Calculated properties

HSEsol gives B$_4$C in Cm, monoclinic a static k value of 7.7. In the lab, B4C (rhombohedral, R-3m) shows a static permittivity of 10. r2SCAN+D3 predicts that monoclinic NdPO$_4$ has a static k value of 10.6. In experiments on it, the static permittivity is 10.3 (ceramic, microwave frequency).